DFT results

formula & system & functional & remark & result \\
\hline
Cu (111), bare & reaction Hf(NMe2)4 → Hf(NMe2)3* + NMe2* (Hf(NMe2)4 = tetrakis(dimethylamido)hafnium) at a full inhibitor layer of pyridine (bound by pyridine → C5H4N* + ½ H2; 4.7 per nm²), less one molecule per cell,, 1.48 nm² cell, gas at 10 Pa & transition-state theory on r2SCAN+rVV10 & not checked against measurements; from a constrained structure, not a true saddle; the final products' energy is unknown; the inhibitors move aside, over an unknown barrier; with estimated vibrations & log10 of the net rate per site in s⁻¹, ignoring competing reactions (150 °C) -29.2; log10 of the net rate per site in s⁻¹, ignoring competing reactions (250 °C) -24.7; log10 of the net rate per site in s⁻¹, ignoring competing reactions (350 °C) -21.5 \\
amorphous HfO$_2$ surface with an OH density of 6.7 nm⁻² & reaction MoF6 → MoF5* + F* (with one of the surface's O pulled off it and onto the Mo in the product's settled form), 1.19 nm² cell, gas at 10 Pa & transition-state theory on HSE06-D3(BJ)//r2SCAN+rVV10 & r2SCAN+rVV10 missed its lab check on sticking probabilities; a higher saddle may lie on the way; includes a rearrangement of the surface; one patch of a glass that a learned potential made; other bonds change too & log10 of the net rate per site in s⁻¹, ignoring competing reactions (150 °C) 4.2; log10 of the net rate per site in s⁻¹, ignoring competing reactions (250 °C) 4.2; log10 of the net rate per site in s⁻¹, ignoring competing reactions (350 °C) 4.2; log10 of the net rate per site in s⁻¹, ignoring competing reactions (450 °C) 4.1 \\
a-Si$_3$N$_4$ slab terminated by NH$_2$ (4.3 nm⁻²) and NH (4.3 nm⁻²) & reaction N-H* + Ru(tmm)(CO)3 → N-Ru(CO)3(tmm·H)* (Ru(tmm)(CO)3 = tricarbonyl(trimethylenemethane)ruthenium) at a full inhibitor layer of CF3COOH (bound by CF3COOH + NH2* → C2O2F3* + NH3; 3.4 per nm²), less one molecule per cell,, 1.16 nm² cell, gas at 10 Pa & transition-state theory on optB88-vdW//r2SCAN+rVV10 & not checked against measurements; from a constrained structure, not a true saddle; its edge-sharing tetrahedra may be unusually reactive; one patch of a glass that a learned potential made; the product can fall back, so it assumes a further step that takes 1 s; the slab has a lower form; the true top may be higher; with estimated vibrations & log10 of the net rate per site in s⁻¹, ignoring competing reactions (150 °C) -11.2; log10 of the net rate per site in s⁻¹, ignoring competing reactions (250 °C) -11.7; log10 of the net rate per site in s⁻¹, ignoring competing reactions (350 °C) -11.9 \\
amorphous WO$_3$ with 4.1 OH/nm² (model of the native oxide on W) & reaction OH* + BuSH → SBu* + H2O (BuSH = butanethiol), 1.46 nm² cell, gas at 10 Pa & transition-state theory on optB88-vdW//r2SCAN+rVV10 & r2SCAN+rVV10 missed its lab check on sticking probabilities; an upper limit; from a constrained structure, not a true saddle; one patch of a glass that a learned potential made; with estimated vibrations & log10 of the net rate per site in s⁻¹, ignoring competing reactions (150 °C) -5.7; log10 of the net rate per site in s⁻¹, ignoring competing reactions (250 °C) -4.6; log10 of the net rate per site in s⁻¹, ignoring competing reactions (350 °C) -3.9; log10 of the net rate per site in s⁻¹, ignoring competing reactions (450 °C) -3.3 \\
amorphous Al$_2$O$_3$ surface with an OH density of 7.2 nm⁻² & reaction O-[C4H12NSi]* + AlMe3 → O-AlMe2* + [C4H12NSi]Me (AlMe3 = trimethylaluminium) at a full inhibitor layer of bis(dimethylamino)dimethylsilane (bound by SiMe2(NMe2)2 + H* → SiC4H12N* + C2H7N; 1.8 per nm²), less one molecule per cell,, 1.11 nm² cell, gas at 10 Pa & transition-state theory on HSE06-D3(BJ)//r2SCAN+rVV10 & not checked against measurements; from a constrained structure, not a true saddle; one patch of a glass that a learned potential made; other bonds change too; the slab has a lower form; with estimated vibrations & log10 of the net rate per site in s⁻¹, ignoring competing reactions (150 °C) -3.8; log10 of the net rate per site in s⁻¹, ignoring competing reactions (250 °C) -0.5; log10 of the net rate per site in s⁻¹, ignoring competing reactions (350 °C) 1.0 \\
Ru (0001), bare & reaction [C5H5N]* + Ru(tmm)(CO)3 → [C5H5N]Ru(tmm)(CO)2* + CO (Ru(tmm)(CO)3 = tricarbonyl(trimethylenemethane)ruthenium) at a full inhibitor layer of pyridine (bound by pyridine → pyridine*; 2.5 per nm²), 1.57 nm² cell, gas at 10 Pa & transition-state theory on rev-vdW-DF2//r2SCAN+rVV10 & not checked against measurements; an unconfirmed saddle; with estimated vibrations & log10 of the net rate per site in s⁻¹, ignoring competing reactions (150 °C) -15.9; log10 of the net rate per site in s⁻¹, ignoring competing reactions (250 °C) -13.1; log10 of the net rate per site in s⁻¹, ignoring competing reactions (350 °C) -11.1 \\
W (110), bare & reaction [CH3O3S]* + HfCl4 → Cl* + [CH3O3S]HfCl3* at a full inhibitor layer of methanesulfonic acid (bound by MeSO3H → CH3SO3* + ½ H2; 6.1 per nm²), 1.48 nm² cell, gas at 10 Pa & transition-state theory on rev-vdW-DF2//r2SCAN+rVV10 & not checked against measurements; a product has no bond to the surface, and might desorb; with estimated vibrations & log10 of the net rate per site in s⁻¹, ignoring competing reactions (150 °C) -23.5; log10 of the net rate per site in s⁻¹, ignoring competing reactions (250 °C) -19.3; log10 of the net rate per site in s⁻¹, ignoring competing reactions (350 °C) -16.4 \\
amorphous SiO$_2$ surface with an OH density of 4.1 nm⁻² & reaction O-H* + SiMe2(C2H4CF3)(NMe2) → O-SiMe2(C2H4CF3)* + HNMe2 (SiMe2(C2H4CF3)(NMe2) = (dimethylamino)dimethyl(3,3,3-trifluoropropyl)silane), 1.45 nm² cell, gas at 10 Pa & transition-state theory on rev-vdW-DF2//r2SCAN+rVV10 & this method missed its lab check on sticking probabilities; one patch of a glass that a learned potential made; the saddle may be that of another motion; the slab has a lower form & log10 of the net rate per site in s⁻¹, ignoring competing reactions (150 °C) 0.2; log10 of the net rate per site in s⁻¹, ignoring competing reactions (250 °C) -0.6; log10 of the net rate per site in s⁻¹, ignoring competing reactions (350 °C) -1.1; log10 of the net rate per site in s⁻¹, ignoring competing reactions (450 °C) -1.5 \\
Cu$_2$O(100) with bridging OH at an areal density of 5.6/nm², standing in for copper's native oxide & reaction O-[C4H12NSi]* + HfCl4 → O-HfCl3* + [C4H12NSi]Cl at a full inhibitor layer of bis(dimethylamino)dimethylsilane (bound by SiMe2(NMe2)2 + H* → SiC4H12N* + C2H7N; 1.4 per nm²), less one molecule per cell,, 1.43 nm² cell, gas at 10 Pa & transition-state theory on rev-vdW-DF2//r2SCAN+rVV10 & not checked against measurements; with estimated vibrations & log10 of the net rate per site in s⁻¹, ignoring competing reactions (350 °C) -4.6 \\
hydroxylated monoclinic ZrO$_2$ ($\bar{1}$11) surface with a bridging OH density of 4.5 nm⁻² & reaction C5H7O2* + H* → Hacac at a full inhibitor layer of acetylacetone (enol) (bound by Hacac + OH* → C5H7O2* + H2O; 3.0 per nm²), 1.33 nm² cell & transition-state theory on HSE06-D3(BJ)//r2SCAN+rVV10 & r2SCAN+rVV10 missed its lab check on layers' densities and losses; a higher saddle may lie on the way; from a constrained structure, not a true saddle; the loss may only thin the layer; with estimated vibrations & log10 of the net rate per site in s⁻¹, ignoring competing reactions (150 °C) -19.6; log10 of the net rate per site in s⁻¹, ignoring competing reactions (250 °C) -13.3; log10 of the net rate per site in s⁻¹, ignoring competing reactions (350 °C) -9.0; log10 of the net rate per site in s⁻¹, ignoring competing reactions (450 °C) -5.9 \\
amorphous TiO$_2$ surface with an OH density of 4.1 nm⁻² & reaction C6H11* + H2 → C6H12 + H* at a full inhibitor layer of 3-hexyne (bound by hexyne + H* → C6H11*; 2.7 per nm²), 1.46 nm² cell, gas at 10 Pa & transition-state theory on HSE06-D3(BJ)//r2SCAN+rVV10 & r2SCAN+rVV10 missed its lab check on layers' densities and losses; one patch of a glass that a learned potential made; the loss may only thin the layer; with estimated vibrations & log10 of the net rate per site in s⁻¹, ignoring competing reactions (150 °C) -35.3; log10 of the net rate per site in s⁻¹, ignoring competing reactions (250 °C) -28.1; log10 of the net rate per site in s⁻¹, ignoring competing reactions (350 °C) -23.3; log10 of the net rate per site in s⁻¹, ignoring competing reactions (450 °C) -19.7 \\
bare TiN(100) & reaction Ru(tmm)(CO)3 → Ru(tmm)(CO)2* + CO* (Ru(tmm)(CO)3 = tricarbonyl(trimethylenemethane)ruthenium) at a full inhibitor layer of butanal (bound by butanal → C4H7O* + ½ H2; 5.6 per nm²), 1.78 nm² cell, gas at 10 Pa & transition-state theory on rev-vdW-DF2//r2SCAN+rVV10 & not checked against measurements; a higher saddle may lie on the way; from a constrained structure, not a true saddle; its electronic state is in doubt; the inhibitors move aside, over an unknown barrier; the product can fall back, so it assumes a further step that takes 1 s; with estimated vibrations & log10 of the net rate per site in s⁻¹, ignoring competing reactions (150 °C) -29.4; log10 of the net rate per site in s⁻¹, ignoring competing reactions (250 °C) -24.4; log10 of the net rate per site in s⁻¹, ignoring competing reactions (350 °C) -22.2 \\
a-MoO$_3$ surface (4.1 OH nm⁻²) representing the native oxide of molybdenum & reaction O-H* + HfCl4 → O-HfCl3* + HCl at a full inhibitor layer of butylphosphonic acid (bound by BuPO3H2 + OH* → PC4H10O3* + H2O; 3.4 per nm²), less one molecule per cell,, 1.46 nm² cell, gas at 10 Pa & transition-state theory on HSE06-D3(BJ)//r2SCAN+rVV10 & not checked against measurements; a structure isn't fully relaxed; from a constrained structure, not a true saddle; one patch of a glass that a learned potential made; the reference layer relaxed to a lower form; with estimated vibrations & log10 of the net rate per site in s⁻¹, ignoring competing reactions (150 °C) 4.1; log10 of the net rate per site in s⁻¹, ignoring competing reactions (250 °C) 4.1; log10 of the net rate per site in s⁻¹, ignoring competing reactions (350 °C) 3.8 \\
H/Si(110) (1 H on each first-layer Si) & reaction Si-H* + SnCl4 → Si-SnCl3* + HCl, 1.25 nm² cell, gas at 10 Pa & transition-state theory on HSE06-D3(BJ)//r2SCAN+rVV10 & r2SCAN+rVV10 missed its lab check on sticking probabilities; with estimated vibrations & log10 of the net rate per site in s⁻¹, ignoring competing reactions (150 °C) -16.5; log10 of the net rate per site in s⁻¹, ignoring competing reactions (250 °C) -13.4; log10 of the net rate per site in s⁻¹, ignoring competing reactions (350 °C) -11.2; log10 of the net rate per site in s⁻¹, ignoring competing reactions (450 °C) -9.6 \\
wurtzite CoO(0001) with 5.7 bridging OH per nm² (a model of cobalt's native oxide) & reaction [C4H9S]* + Hf(NMe2)4 → NMe2* + [C4H9S]Hf(NMe2)3 (Hf(NMe2)4 = tetrakis(dimethylamido)hafnium) at a full inhibitor layer of butanethiol (bound by BuSH + OH* → C4H9S* + H2O; 5.7 per nm²), 1.40 nm² cell, gas at 10 Pa & transition-state theory on r2SCAN+rVV10 & not checked against measurements; from a constrained structure, not a true saddle; the final products' energy is unknown; with estimated vibrations & log10 of the net rate per site in s⁻¹, ignoring competing reactions (150 °C) -91.2; log10 of the net rate per site in s⁻¹, ignoring competing reactions (250 °C) -74.8; log10 of the net rate per site in s⁻¹, ignoring competing reactions (350 °C) -63.6 \\
amorphous Ta2O5 with 4.7 OH per nm² & reaction MoCl5 → MoCl4* + Cl* at a full inhibitor layer of (dimethylamino)trimethylsilane (bound by SiMe3(NMe2) + H* → SiC3H9* + C2H7N; 3.9 per nm²), 1.27 nm² cell, gas at 10 Pa & transition-state theory on HSE06-D3(BJ)//r2SCAN+rVV10 & not checked against measurements; from a constrained structure, not a true saddle; includes a rearrangement of the surface; one patch of a glass that a learned potential made; the final products' energy is unknown; the slab has a lower form; with estimated vibrations & log10 of the net rate per site in s⁻¹, ignoring competing reactions (250 °C) -27.8; log10 of the net rate per site in s⁻¹, ignoring competing reactions (400 °C) -21.6; log10 of the net rate per site in s⁻¹, ignoring competing reactions (550 °C) -17.6 \\